{"compound": "HfGeSe4", "space_group": "I41/a", "system": "+2.4% uniaxial strain along [100], other dimensions held", "method": "SCAN+rVV10", "electronic DOS in a window of about ±0.4 eV centered on the Fermi energy [states/eV per atom]": 0.271}
{"compound": "W8Al3B", "space_group": "No. 89", "method": "HSE06", "electronic DOS in a window of about ±0.4 eV centered on the Fermi energy [states/eV per atom]": 0.449, "arithmetic mean of the Voigt and Reuss shear moduli [GPa]": 133.0, "Young's modulus E in the Hill approximation [GPa]": 343.1, "maximum zone-centre vibrational frequency of the computational cell [cm⁻¹]": 579.0, "alloy formation enthalpy from the I4/mcm parent compounds W2B and W2Al [meV/atom]": 44.21, "VRH Poisson's ratio": 0.290}
{"compound": "FeHfSb2", "space_group": "No. 164", "method": "LDA", "electronic DOS in a window of about ±0.4 eV centered on the Fermi energy [states/eV per atom]": 0.668}
{"compound": "AgInTeSe", "space_group": "No. 1", "method": "PBEsol", "electronic DOS in a window of about ±0.4 eV centered on the Fermi energy [states/eV per atom]": 0.393, "arithmetic mean of the Voigt and Reuss shear moduli [GPa]": 24.15, "Young's modulus E in the Hill approximation [GPa]": 64.47, "maximum zone-centre vibrational frequency of the computational cell [cm⁻¹]": 151.8, "alloy formation enthalpy from the R-3m parent compounds AgInSe2 and AgInTe2 [meV/atom]": 9.943, "VRH Poisson's ratio": 0.335}
{"compound": "CrNb2CN2", "space_group": "No. 71", "method": "r2SCAN+rVV10", "electronic DOS in a window of about ±0.4 eV centered on the Fermi energy [states/eV per atom]": 0.399, "maximum local spin moment [μB]": 2.438}
{"compound": "ReMo3S4Se2Te2", "space_group": "No. 156", "method": "optB88-vdW", "electronic DOS in a window of about ±0.4 eV centered on the Fermi energy [states/eV per atom]": 0.308}
{"compound": "MgZn7Si4", "space_group": "No. 215", "method": "HSE06", "remark": "doubtful", "electronic DOS in a window of about ±0.4 eV centered on the Fermi energy [states/eV per atom]": 0.153}
{"compound": "CaZnSi", "space_group": "No. 63", "method": "PBEsol", "electronic DOS in a window of about ±0.4 eV centered on the Fermi energy [states/eV per atom]": 0.272}
{"compound": "NbMoPt6", "space_group": "No. 187", "method": "rSCAN", "electronic DOS in a window of about ±0.4 eV centered on the Fermi energy [states/eV per atom]": 0.620}
{"compound": "Co2Al2SiGe", "space_group": "No. 74", "method": "PBEsol+SOC", "electronic DOS in a window of about ±0.4 eV centered on the Fermi energy [states/eV per atom]": 0.470, "maximum local spin moment [μB]": 0.436, "maximum absolute local orbital moment [μB]": 0.020}
{"compound": "TaVN2", "space_group": "No. 150", "method": "WC", "electronic DOS in a window of about ±0.4 eV centered on the Fermi energy [states/eV per atom]": 0.298}
{"compound": "Pt2Zn5Au", "space_group": "No. 139", "method": "WC", "electronic DOS in a window of about ±0.4 eV centered on the Fermi energy [states/eV per atom]": 0.269}
{"compound": "Y4HfZr3Sb4", "space_group": "No. 12", "method": "GAM", "electronic DOS in a window of about ±0.4 eV centered on the Fermi energy [states/eV per atom]": 0.918, "alloy formation enthalpy from the I4/mmm parent compounds YZrSb and YHfSb [meV/atom]": -1.122}
{"compound": "ScAgGa", "space_group": "No. 44", "method": "SOGGA", "electronic DOS in a window of about ±0.4 eV centered on the Fermi energy [states/eV per atom]": 0.588}
{"compound": "CuAu-I-type IrMn", "system": "under uniaxial strain of +0.75% in the [001] direction", "method": "r2SCAN", "electronic DOS in a window of about ±0.4 eV centered on the Fermi energy [states/eV per atom]": 1.118, "maximum zone-centre vibrational frequency of the computational cell [cm⁻¹]": 244.9, "maximum local spin moment [μB]": 3.450, "strain-induced change in total energy [meV/atom]": 0.470, "σ (uniaxial, tension positive) [GPa]": 1.144}
{"compound": "Zr3ScV4Ge4", "space_group": "No. 107", "method": "PBEsol", "electronic DOS in a window of about ±0.4 eV centered on the Fermi energy [states/eV per atom]": 0.637, "arithmetic mean of the Voigt and Reuss shear moduli [GPa]": 57.75, "Young's modulus E in the Hill approximation [GPa]": 153.8, "C11 [GPa]": 326.4, "C12 [GPa]": 29.38, "C13 [GPa]": 90.12}